Relaxed structures from a DFT study of interstitial O near the interface of amorphous Al2O3 on amorphous InGa3Zn2O8

They can include metastable forms and reference structures, such as a clean host or a free molecule. Learned potentials proposed many of the starting structures, and made any amorphous part.

A periodic cell (Al52Ga30In10O159Zn20, charge +2), relaxed in r2SCAN:
271
Lattice="11 0 0 0 11 0 0 0 25.3497" pbc="T T T"
Ga 8.365 3.871 0.22
O 7.879 9.375 0.235
O 0.292 9.899 0.294
In 2.511 3.888 0.432
Zn 7.595 0.335 0.723
Zn 3.61 0.667 0.697
O 5.589 7.158 0.678
Ga 9.594 9.082 0.945
Ga 5.535 5.205 0.969
Ga 3.419 7.312 1.029
O 8.939 5.442 1.145
O 5.789 3.187 1.214
O 3.677 5.444 1.19
O 1.511 7.716 1.224
In 10.978 6.175 1.257
O 8.997 2.804 1.607
O 2.987 2.283 1.68
Zn 10.943 2.862 1.707
O 3.295 10.094 1.745
O 0.372 0.98 1.782
Zn 1.441 9.71 1.921
O 8.996 10.551 2.141
O 6.275 0.334 2.166
O 0.775 4.466 2.348
O 9.862 7.775 2.34
Ga 6.035 2.072 2.618
O 6.003 5.502 2.801
Zn 8.294 6.383 2.755
O 3.94 7.802 2.791
O 7.244 7.989 3.035
Ga 10.294 0.369 3.18
Zn 8.701 3.636 3.28
Ga 5.625 7.272 3.351
Ga 2.809 1.994 3.458
Ga 3.849 9.864 3.467
In 7.292 9.999 3.453
O 0.377 9.816 3.619
O 7.277 2.425 3.939
O 4.639 2.508 3.859
Zn 4.754 4.531 3.864
O 0.948 6.709 3.908
Ga 10.701 8.061 3.972
O 2.842 0.335 4.149
Ga 1.265 4.815 4.101
O 10.003 1.853 4.295
O 8.717 5.22 4.285
Zn 2.781 7.15 4.315
O 5.429 9.757 4.39
O 1.773 2.973 4.577
O 3.145 5.238 4.727
O 8.658 10.662 4.92
O 2.978 8.908 5.051
Ga 8.294 1.5 5.221
O 5.229 7.233 5.192
Zn 1.602 10.322 5.163
Ga 5.469 2.413 5.566
O 5.873 4.232 5.594
O 10.018 7.965 5.646
O 0.509 4.686 5.849
Zn 10.68 2.891 5.882
Ga 4.658 8.873 5.989
O 6.649 1.133 6.142
In 7.779 4.949 6.164
Zn 4.735 5.826 6.322
O 8.733 2.868 6.496
In 2.409 3.806 6.56
Zn 10.728 6.31 6.602
O 4.03 2.417 6.734
In 9.094 9.542 6.681
O 0.518 10.254 6.698
O 4.555 10.459 7.006
O 7.055 9.121 7.187
O 0.922 2.425 7.441
O 9.127 5.753 7.456
O 1.298 7.024 7.529
Ga 6.339 10.798 7.454
O 6.251 5.99 7.576
O 3.642 5.082 7.706
Zn 1.429 0.542 7.818
O 4.194 8.051 7.77
Ga 0.819 8.727 7.806
O 8.749 0.223 8.06
Ga 4.417 1.891 8.444
In 8.005 2.221 8.473
O 10.068 8.866 8.497
O 6.108 1.189 8.727
Zn 2.905 6.717 8.681
Ga 3.835 9.794 8.67
In 6.15 7.81 8.757
O 3.121 0.716 8.891
Ga 5.371 4.812 8.896
O 2.003 9.514 8.921
O 7.092 4.048 9.012
Ga 0.343 2.721 9.226
Zn 8.796 5.121 9.237
O 9.613 3.219 9.501
O 4.46 3.289 9.637
O 5.497 9.719 9.591
O 0.215 0.835 9.663
Ga 9.551 10.899 9.75
O 1.606 3.962 9.755
O 4.794 6.298 9.881
O 7.749 7.223 9.945
Ga 9.454 7.893 9.932
O 10.11 6.238 10.301
Zn 1.938 0.086 10.42
Zn 6.239 0.27 10.598
O 8.194 0.992 10.555
O 2.243 6.886 10.688
Ga 3.043 3.307 10.805
O 9.709 9.458 10.991
In 0.773 5.4 11.138
O 3.011 9.779 11.302
O 2.334 1.762 11.461
In 9.139 2.538 11.667
Zn 7.718 6.193 11.659
Ga 4.213 6.338 11.662
O 10.946 3.561 11.936
Ga 2.156 8.323 11.919
O 5.236 1.138 12.023
O 3.439 4.629 12.038
O 8.204 4.416 12.141
O 5.93 6.632 12.352
Zn 3.9 10.843 12.649
O 10.341 1.091 12.85
Ga 9.742 9.085 12.834
Ga 1.145 1.5 12.854
O 8.332 7.853 12.902
O 3.464 7.501 12.993
O 0.562 8.317 12.954
O 5.74 9.726 13.143
O 0.654 5.629 13.262
Ga 6.197 1.796 13.421
Ga 6.541 8.027 13.379
O 2.066 0.03 13.506
O 8.056 2.117 13.654
O 6.003 3.634 13.688
Al 0.052 4.042 13.65
Zn 4.156 4.151 13.741
Al 7.818 4.067 13.842
O 6.78 10.59 13.759
O 1.276 2.849 14.072
Al 0.702 7.048 14.239
O 9.683 10.029 14.405
Ga 9.47 0.971 14.588
O 9.561 4.058 14.595
O 7.493 5.6 14.794
Al 3.716 7.499 14.819
O 4.205 5.716 15.014
O 5.784 7.623 15.06
O 3.357 9.295 15.102
O 5.493 1.448 15.197
Al 2.016 10.485 15.156
O 2.072 6.801 15.272
O 10.325 7.295 15.268
Al 6.497 0.031 15.497
O 3.278 3.456 15.509
Al 5.875 5.799 15.631
Al 8.781 6.5 15.712
Al 1.471 2.525 15.85
O 10.564 1.92 15.912
Al 2.552 5.141 15.878
Al 9.963 9.008 15.887
O 8.14 0.4 15.98
O 0.674 9.679 16.049
O 2.308 0.965 16.055
O 8.308 8.232 16.093
Al 4.777 2.767 16.204
O 0.858 4.292 16.15
Al 9.901 3.611 16.393
O 5.836 4.168 16.516
O 5.757 9.809 16.456
Al 6.636 8.238 16.705
Al 4.091 9.371 16.719
O 9.058 5.221 16.941
O 8.168 2.912 16.957
O 4.122 7.662 17.005
O 6.745 6.41 17.169
Al 7.382 4.451 17.359
Al 8.096 1.27 17.529
O 2.704 5.331 17.625
O 4.364 1.989 17.693
O 2.96 10.209 17.663
O 1.623 2.541 17.824
Al 1.185 9.639 17.787
Al 2.755 1.041 17.938
Al 2.961 6.999 18.149
O 10.386 3.486 18.241
Al 1.258 4.354 18.229
O 1.493 7.972 18.243
O 10.287 9.13 18.168
O 6.617 0.642 18.296
O 6.926 8.584 18.438
O 0.983 0.215 18.624
O 9.453 0.846 18.563
Al 0.021 1.829 18.589
O 0.209 5.757 18.622
Al 7.334 6.878 18.917
Al 9.546 5.067 18.973
Al 10.836 7.467 18.951
O 7.596 4.81 19.085
O 9.083 6.891 19.113
Al 5.215 1.595 19.218
Al 6.479 10.106 19.365
Al 9.552 10.257 19.385
O 3.492 0.949 19.691
O 4.847 9.366 19.709
O 3.569 6.832 19.783
O 1.958 4.263 20.035
O 6.053 2.941 20.135
O 6.066 6.479 20.1
O 8.04 10.057 20.249
O 0.556 1.897 20.304
Al 1.079 0.152 20.509
Al 6.248 4.728 20.516
O 5.827 0.49 20.611
O 2.213 9.744 20.619
O 9.856 4.709 20.701
O 0.272 7.495 20.694
Al 4.984 7.826 20.662
Al 3.882 10.503 20.696
Al 3.029 5.491 20.767
O 10.534 10.312 20.817
Al 1.417 3.056 21.237
O 4.453 4.63 21.391
Al 6.656 1.844 21.485
Al 0.122 5.796 21.564
Al 1.831 8.179 21.566
O 6.336 8.575 21.677
O 1.887 6.28 21.873
O 3.687 8.186 21.926
Al 7.709 9.583 21.929
O 8.337 2.348 21.974
O 7.269 4.889 22.036
Al 8.934 4.188 22.151
O 1.116 0.385 22.307
O 2.782 2.456 22.257
O 0.544 4.023 22.401
O 4.022 10.937 22.499
Al 10.723 10.183 22.634
Al 4.216 3.413 22.668
O 5.707 2.474 22.849
O 9.876 6.041 22.797
O 9.192 9.06 22.751
O 7.199 0.106 22.87
Al 2.585 0.836 23.066
O 0.908 8.816 23.061
O 5.09 6.398 23.427
Al 8.538 1.37 23.473
Al 6.674 5.766 23.462
Al 4.296 7.927 23.532
Al 9.334 7.477 23.578
Al 5.475 10.821 23.55
O 10.035 0.485 23.898
O 9.334 3.75 23.932
Al 0.098 3.978 24.075
O 7.661 7.114 24.063
O 5.476 9.152 24.164
O 4.108 3.517 24.43
O 2.17 0.564 24.721
O 2.96 8.006 24.668
Al 5.758 2.613 24.773
O 6.694 4.571 24.827
Al 1.133 8.387 24.813
O 5.17 0.885 24.913
O 7.589 1.931 24.875
O 0.976 5.178 25.007
O 10.347 7.702 25.019
O 0.571 2.607 25.095
Al 6.669 8.203 25.093
Al 0.46 0.758 25.253

A periodic cell (Al52Ga30In10O159Zn20, charge +2), relaxed in r2SCAN:
271
Lattice="11 0 0 0 11 0 0 0 25.3497" pbc="T T T"
Ga 8.364 3.875 0.224
O 7.879 9.378 0.236
O 0.294 9.909 0.295
In 2.507 3.892 0.437
Zn 7.587 0.336 0.705
Zn 3.609 0.67 0.687
O 5.595 7.17 0.693
Ga 9.599 9.083 0.935
Ga 5.533 5.203 0.957
Ga 3.434 7.325 1.008
O 8.964 5.439 1.137
O 5.801 3.18 1.215
O 3.68 5.455 1.176
In 10.994 6.181 1.246
O 1.522 7.723 1.207
O 8.972 2.8 1.623
O 3.009 2.286 1.678
Zn 10.919 2.877 1.698
O 3.311 10.089 1.727
O 0.385 1 1.767
Zn 1.46 9.696 1.907
O 9.008 10.55 2.14
O 6.28 0.333 2.156
O 0.801 4.46 2.33
O 9.876 7.78 2.334
Ga 6.032 2.066 2.62
Zn 8.316 6.378 2.744
O 6.021 5.485 2.783
O 3.955 7.806 2.78
O 7.265 7.981 3.031
Ga 10.322 0.37 3.148
Zn 8.662 3.634 3.287
Ga 5.643 7.257 3.311
Ga 3.879 9.857 3.446
In 7.306 9.993 3.427
Ga 2.829 1.995 3.453
O 0.394 9.818 3.609
O 4.653 2.511 3.875
Zn 4.784 4.544 3.885
O 0.969 6.712 3.879
O 7.26 2.388 3.979
Ga 10.724 8.059 3.962
O 2.876 0.33 4.128
Ga 1.29 4.815 4.081
O 10.018 1.816 4.292
O 8.719 5.215 4.284
Zn 2.806 7.139 4.304
O 5.453 9.776 4.388
O 1.78 2.953 4.581
O 3.148 5.223 4.707
O 3.003 8.899 5.036
O 8.613 10.645 4.95
Zn 1.634 10.316 5.13
Ga 8.332 1.489 5.237
O 5.261 7.21 5.155
Ga 5.516 2.427 5.57
O 5.897 4.246 5.6
O 10.068 7.978 5.653
Zn 10.734 2.901 5.83
O 0.545 4.697 5.825
Ga 4.689 8.838 5.952
In 7.806 4.957 6.179
O 6.713 1.206 6.276
Zn 4.777 5.86 6.369
O 8.799 2.88 6.476
In 2.47 3.819 6.534
Zn 10.755 6.29 6.61
In 9.088 9.512 6.668
O 0.613 10.28 6.707
O 4.089 2.4 6.765
O 4.603 10.412 6.998
O 7.095 9.109 7.275
O 0.966 2.471 7.417
O 9.158 5.75 7.471
O 1.314 7.028 7.513
Ga 6.366 10.781 7.466
O 6.301 5.96 7.607
Zn 1.526 0.617 7.737
O 3.669 5.068 7.733
O 4.225 7.974 7.707
Ga 0.873 8.738 7.774
O 8.819 0.239 8.042
In 8.021 2.198 8.41
Ga 4.484 1.835 8.471
O 10.118 8.937 8.509
Ga 3.829 9.695 8.603
Zn 2.898 6.696 8.694
In 6.18 7.739 8.802
O 3.161 0.654 8.852
O 6.143 1.054 8.855
Ga 5.399 4.766 8.908
O 7.117 3.978 8.993
O 2.042 9.402 8.983
Ga 0.369 2.739 9.191
Zn 8.798 5.134 9.264
O 9.633 3.184 9.526
O 0.321 0.831 9.583
Ga 9.77 10.757 9.595
O 4.493 3.237 9.657
O 5.353 9.527 9.666
O 1.628 3.939 9.797
O 4.892 6.245 9.927
O 7.858 7.175 9.924
Ga 9.564 7.852 9.943
O 10.251 6.206 10.238
Zn 1.967 0.03 10.362
O 8.52 0.996 10.577
O 2.323 6.905 10.704
Zn 5.929 10.998 10.713
Ga 3.077 3.299 10.825
O 9.884 9.427 10.96
In 0.861 5.403 11.216
O 7.706 0.209 11.45
O 3.014 9.838 11.401
O 2.378 1.725 11.484
In 9.218 2.704 11.719
Ga 4.272 6.413 11.691
Zn 7.704 6.343 11.754
O 3.471 4.66 12.023
Ga 2.187 8.344 11.951
O 5.13 1.106 12.101
O 0.047 3.591 12.073
O 8.187 4.521 12.12
O 5.955 6.996 12.33
Zn 3.592 0.17 12.683
O 10.264 1.125 12.824
Ga 1.038 1.571 12.791
Ga 9.802 9.131 12.812
O 8.416 7.892 12.918
O 3.439 7.487 13.04
O 0.597 8.346 12.983
O 0.728 5.675 13.311
Ga 6.17 1.891 13.372
O 1.863 0.056 13.533
Ga 6.648 8.293 13.494
O 8.01 2.181 13.609
O 5.968 3.713 13.629
Al 7.808 4.123 13.82
Zn 4.093 4.168 13.757
O 6.448 10.08 13.764
Al 0.181 4.107 13.867
O 1.385 2.809 14.044
Al 0.728 7.1 14.281
O 9.688 10.055 14.394
Ga 9.424 0.982 14.563
O 9.538 4.072 14.57
O 7.483 5.639 14.774
Al 3.731 7.533 14.851
O 4.187 5.73 15.024
O 5.516 1.41 15.105
O 5.761 7.644 15.082
O 3.357 9.348 15.102
Al 1.972 10.493 15.169
O 2.081 6.861 15.336
O 10.321 7.312 15.284
Al 6.452 10.886 15.305
O 3.299 3.459 15.525
Al 5.868 5.818 15.616
Al 8.772 6.519 15.705
Al 1.507 2.532 15.819
O 8.063 0.398 15.888
O 10.552 1.935 15.869
O 0.827 4.322 15.87
Al 2.539 5.163 15.863
Al 9.941 9.024 15.871
O 2.315 0.966 16.062
O 8.283 8.248 16.087
O 0.65 9.683 16.068
Al 4.809 2.731 16.163
Al 9.857 3.604 16.364
O 5.849 4.155 16.47
O 5.752 9.844 16.522
Al 6.605 8.249 16.722
Al 4.083 9.404 16.733
O 8.16 2.904 16.943
O 9.04 5.224 16.924
O 4.098 7.686 17.009
O 6.725 6.407 17.17
Al 7.37 4.449 17.349
Al 8.049 1.24 17.457
O 2.638 5.325 17.614
O 4.381 1.971 17.66
O 2.937 10.214 17.681
O 1.618 2.596 17.773
Al 1.167 9.645 17.802
Al 2.753 1.053 17.923
Al 2.931 7.002 18.135
O 10.401 3.51 18.196
O 10.278 9.142 18.194
O 6.622 0.656 18.327
O 1.473 7.978 18.258
Al 1.274 4.355 18.35
O 9.435 0.846 18.493
Al 10.999 1.837 18.543
O 6.922 8.576 18.455
O 0.975 0.249 18.601
O 0.208 5.758 18.648
Al 7.324 6.869 18.913
Al 9.536 5.074 18.962
Al 10.819 7.477 18.962
O 7.588 4.805 19.076
O 9.073 6.887 19.101
Al 5.216 1.601 19.205
Al 6.468 10.11 19.356
Al 9.533 10.285 19.375
O 3.476 0.979 19.677
O 4.83 9.377 19.692
O 3.561 6.82 19.763
O 6.039 2.946 20.137
O 1.982 4.257 20.07
O 6.058 6.477 20.1
O 8.027 10.083 20.247
O 0.547 1.933 20.263
Al 1.071 0.184 20.49
Al 6.242 4.729 20.52
O 5.79 0.493 20.619
Al 4.975 7.836 20.639
O 2.201 9.772 20.612
O 9.851 4.711 20.691
O 0.252 7.517 20.703
Al 3.881 10.529 20.682
Al 3.035 5.511 20.795
O 10.52 10.357 20.804
Al 1.408 3.046 21.256
O 4.456 4.641 21.408
Al 6.646 1.842 21.481
Al 0.111 5.812 21.557
Al 1.818 8.198 21.554
O 6.324 8.588 21.662
O 1.873 6.293 21.877
O 3.677 8.183 21.904
Al 7.7 9.591 21.919
O 8.33 2.352 21.965
O 7.267 4.893 22.035
Al 8.932 4.192 22.145
O 1.102 0.433 22.288
O 2.783 2.465 22.266
O 0.529 4.024 22.398
O 4.009 10.936 22.496
Al 10.715 10.208 22.618
Al 4.218 3.419 22.677
O 9.188 9.07 22.737
O 9.867 6.044 22.794
O 7.193 0.114 22.862
O 5.706 2.475 22.851
Al 2.579 0.84 23.059
O 0.91 8.853 23.052
O 5.091 6.409 23.436
Al 8.536 1.381 23.465
Al 6.673 5.774 23.459
Al 4.296 7.937 23.509
Al 5.469 10.825 23.539
Al 9.331 7.487 23.568
O 10.032 0.494 23.894
O 9.328 3.749 23.931
Al 0.091 3.987 24.073
O 7.66 7.124 24.057
O 5.476 9.157 24.154
O 4.113 3.519 24.439
O 2.164 0.568 24.713
O 2.963 8.021 24.65
Al 5.76 2.609 24.773
O 6.696 4.579 24.829
Al 1.137 8.403 24.798
O 5.173 0.883 24.908
O 7.59 1.935 24.871
O 0.981 5.184 24.997
O 10.352 7.713 25.005
O 0.564 2.617 25.093
Al 6.665 8.208 25.087
Al 0.458 0.767 25.246

A periodic cell (Al52Ga30In10O159Zn20), relaxed in r2SCAN:
271
Lattice="11 0 0 0 11 0 0 0 25.3497" pbc="T T T"
Ga 8.355 3.892 0.231
O 7.866 9.38 0.217
O 0.276 9.903 0.276
In 2.5 3.902 0.448
Zn 7.573 0.331 0.719
Zn 3.599 0.667 0.681
O 5.6 7.196 0.731
Ga 9.582 9.083 0.919
Ga 5.532 5.235 0.961
Ga 3.428 7.344 1.006
O 5.791 3.183 1.213
O 8.951 5.444 1.157
O 3.676 5.47 1.159
In 10.982 6.182 1.246
O 1.506 7.726 1.188
O 8.969 2.796 1.606
O 2.995 2.28 1.67
Zn 10.912 2.856 1.696
O 3.302 10.079 1.711
O 0.363 0.979 1.758
Zn 1.446 9.706 1.889
O 8.983 10.542 2.139
O 6.276 0.328 2.18
O 0.803 4.441 2.3
O 9.857 7.783 2.303
Ga 6.034 2.071 2.616
O 6.002 5.498 2.795
Zn 8.298 6.385 2.767
O 3.918 7.807 2.788
O 7.252 7.981 3.092
Ga 10.296 0.361 3.154
Zn 8.685 3.64 3.273
Ga 5.614 7.275 3.328
Ga 2.825 1.992 3.448
Ga 3.852 9.831 3.439
In 7.294 9.992 3.479
O 0.386 9.818 3.584
O 0.958 6.699 3.822
O 7.274 2.415 3.947
O 4.649 2.515 3.862
Zn 4.777 4.55 3.895
Ga 10.715 8.055 3.927
O 2.867 0.319 4.107
Ga 1.27 4.796 4.056
O 10.011 1.845 4.263
O 8.716 5.207 4.29
Zn 2.785 7.118 4.35
O 5.419 9.746 4.393
O 1.755 2.928 4.562
O 3.112 5.189 4.666
O 8.673 10.655 4.941
O 2.949 8.901 5.043
Zn 1.605 10.343 5.12
Ga 8.323 1.492 5.207
O 5.153 7.202 5.158
Ga 5.503 2.419 5.558
O 5.912 4.232 5.603
O 9.997 7.961 5.568
Zn 10.715 2.902 5.845
O 0.523 4.69 5.794
Ga 4.618 8.833 5.974
O 6.669 1.118 6.127
In 7.819 4.955 6.197
Zn 4.812 5.826 6.394
O 8.782 2.811 6.502
In 2.453 3.849 6.503
Zn 10.752 6.338 6.565
O 4.057 2.408 6.722
In 9.158 9.547 6.708
O 0.56 10.258 6.678
O 4.545 10.421 6.997
O 7.105 9.133 7.209
O 1.453 7.002 7.33
O 0.98 2.46 7.418
Ga 6.322 10.773 7.391
O 9.226 5.659 7.461
O 6.324 5.971 7.63
O 3.664 5.051 7.739
Ga 0.93 8.675 7.701
Zn 1.452 0.557 7.788
O 4.229 8.024 7.788
O 8.895 0.165 8.2
O 10.169 8.53 8.255
Ga 4.441 1.877 8.432
In 8.072 2.149 8.473
O 6.13 1.13 8.701
Zn 2.904 6.668 8.686
Ga 3.859 9.766 8.681
In 6.182 7.793 8.762
O 3.145 0.697 8.886
Ga 5.463 4.796 8.918
O 2.024 9.481 8.897
O 7.126 3.926 9.058
Ga 0.393 2.746 9.179
Zn 8.713 5.111 9.221
O 9.671 3.215 9.52
O 0.295 0.88 9.624
O 4.522 3.263 9.638
O 5.496 9.675 9.64
Ga 9.506 7.752 9.742
O 1.624 3.954 9.843
O 7.784 7.117 9.878
O 4.867 6.264 9.953
Ga 9.609 10.955 9.975
Zn 1.895 0.031 10.368
O 10.058 6.127 10.365
Zn 6.3 0.241 10.553
O 8.197 1.084 10.618
O 2.108 6.912 10.601
Ga 3.128 3.377 10.801
O 9.64 9.262 10.774
In 0.753 5.387 11.197
O 2.998 9.803 11.309
O 2.523 1.768 11.482
In 9.103 2.74 11.611
Ga 4.471 6.386 11.755
Zn 7.889 6.397 11.752
Ga 2.187 8.285 11.863
O 3.578 4.68 12.046
O 10.4 10.96 12.031
O 5.353 1.022 12.066
O 10.98 3.523 12.102
O 8.175 4.525 12.177
O 6.101 6.97 12.404
Zn 3.744 0.11 12.516
Ga 1.244 1.625 12.793
Ga 9.872 9.225 12.754
O 10.409 1.146 12.882
O 3.504 7.491 12.952
O 8.519 7.93 12.978
O 0.632 8.365 12.968
O 0.647 5.673 13.295
Ga 6.231 1.834 13.425
O 2.042 0.104 13.508
O 8.09 2.086 13.633
Ga 6.762 8.294 13.559
O 6.023 3.65 13.694
Zn 4.152 4.149 13.777
O 6.546 10.087 13.822
Al 0.135 4.103 13.867
Al 7.821 4.13 13.86
O 1.374 2.847 14.073
Al 0.706 7.112 14.255
O 9.685 10.079 14.468
O 9.521 4.061 14.615
Ga 9.379 0.94 14.717
O 7.492 5.646 14.81
Al 3.757 7.534 14.784
O 4.217 5.737 15.002
O 5.518 1.391 15.141
O 5.779 7.655 15.105
O 3.403 9.326 15.099
Al 2.044 10.505 15.145
O 2.106 6.851 15.248
O 10.349 7.313 15.33
Al 6.449 10.869 15.37
O 3.316 3.471 15.527
Al 5.876 5.841 15.65
Al 8.791 6.527 15.733
Al 1.52 2.556 15.845
O 10.543 1.939 15.891
O 0.831 4.333 15.885
Al 2.545 5.18 15.851
Al 9.97 9.028 15.926
O 8.033 0.393 15.992
O 0.708 9.685 16.03
O 2.32 0.988 16.054
O 8.29 8.245 16.105
Al 4.817 2.735 16.187
Al 9.848 3.609 16.401
O 5.844 4.168 16.495
O 5.751 9.824 16.567
Al 6.625 8.246 16.767
Al 4.09 9.361 16.757
O 9.035 5.223 16.945
O 8.142 2.909 16.975
O 4.104 7.653 17.037
O 6.728 6.409 17.202
Al 7.364 4.466 17.38
Al 8.017 1.26 17.539
O 2.643 5.332 17.602
O 2.941 10.224 17.648
O 4.378 1.981 17.68
O 1.624 2.608 17.776
Al 1.187 9.655 17.77
Al 2.755 1.052 17.924
O 10.271 9.159 18.12
O 10.401 3.507 18.204
Al 2.928 6.997 18.163
O 1.475 7.989 18.235
O 6.594 0.65 18.368
Al 1.274 4.375 18.353
O 9.44 0.863 18.508
Al 0.005 1.843 18.55
O 6.936 8.572 18.493
O 0.978 0.253 18.58
O 0.203 5.768 18.596
Al 9.547 5.096 18.967
Al 7.332 6.869 18.96
Al 10.834 7.475 18.967
O 7.594 4.812 19.101
O 9.078 6.903 19.105
Al 5.2 1.587 19.236
Al 6.451 10.087 19.418
Al 9.539 10.285 19.357
O 3.462 0.965 19.683
O 4.792 9.378 19.65
O 3.533 6.819 19.79
O 6.046 2.933 20.144
O 1.968 4.273 20.077
O 6.036 6.464 20.106
O 8.046 10.134 20.243
O 0.56 1.93 20.257
Al 1.078 0.181 20.482
Al 6.224 4.722 20.541
O 5.771 0.485 20.648
Al 4.982 7.858 20.641
O 2.187 9.765 20.596
O 9.873 4.721 20.682
O 0.274 7.521 20.687
Al 3.863 10.498 20.69
Al 3.023 5.518 20.84
O 10.531 10.352 20.779
Al 1.395 3.057 21.258
O 4.449 4.619 21.401
Al 6.649 1.834 21.499
Al 0.127 5.85 21.549
Al 1.814 8.175 21.542
O 6.337 8.625 21.592
O 1.882 6.271 21.946
O 3.676 8.219 21.894
Al 7.699 9.598 21.902
O 8.332 2.362 21.973
O 7.268 4.897 22.041
Al 8.955 4.231 22.151
O 1.095 0.432 22.279
O 2.771 2.47 22.265
O 0.495 4.001 22.405
O 3.994 10.944 22.498
Al 10.714 10.199 22.598
Al 4.209 3.418 22.684
O 9.185 9.072 22.722
O 9.85 6.046 22.772
O 7.187 0.123 22.858
O 5.702 2.483 22.858
O 0.906 8.853 23.041
Al 2.566 0.843 23.057
O 5.075 6.398 23.431
Al 8.53 1.385 23.469
Al 6.649 5.777 23.458
Al 4.284 7.919 23.494
Al 5.458 10.813 23.534
Al 9.315 7.487 23.554
O 10.026 0.492 23.881
O 9.317 3.766 23.944
Al 0.084 3.976 24.081
O 7.647 7.125 24.051
O 5.458 9.151 24.148
O 4.096 3.502 24.444
O 2.955 8.023 24.641
O 2.152 0.561 24.708
Al 5.751 2.606 24.78
O 6.687 4.589 24.836
Al 1.127 8.396 24.782
O 5.169 0.875 24.907
O 7.579 1.929 24.873
O 0.968 5.179 24.996
O 10.341 7.707 24.984
O 0.555 2.603 25.09
Al 6.646 8.208 25.081
Al 0.444 0.758 25.238
